a-SiO2 slab with 4.1 surface OH per nm², reaction O-[C8H11O2Si]* + Hf(NMe2)4 → O-Hf(NMe2)3* + [C8H11O2Si]NMe2 (Hf(NMe2)4 = tetrakis(dimethylamido)hafnium) at a full inhibitor layer of trimethoxy(phenyl)silane (bound by SiPh(OMe)3 + H* → SiC8H11O2* + CH4O; 2.1 per nm²), less one molecule per cell,, 1.45 nm² cell | ωB97M-V//r2SCAN+rVV10 (remark: not checked against measurements; from a constrained structure, not a true saddle; one patch of a glass that a learned potential made; the reference layer relaxed to a lower form; the slab has a lower form) | transition-state energy referenced to the reactants at infinite separation -0.15 eV | energy barrier with respect to the adsorbed state 0.97 eV